Calculated properties

Co hopping along the coincidence-site interface of Cu(111) with Si-terminated cubic 3C-SiC(111), 13:9 coincidence cell, rotation angle 13.9°, SiC strained by -1.4% and -1.4% by GGA-PBEsol (remark: the same calculation in r2SCAN missed its lab check; an idealized interface) -> relative energy of substitutional Co, referenced to the most stable Co state there 0.00 eV, energy of the Co–vacancy complex on Cu sites above the most stable Co configuration there 1.10 eV, relative stability of the Co interstitial/interstitialcy (energy above the lowest-energy Co state there) 1.55 eV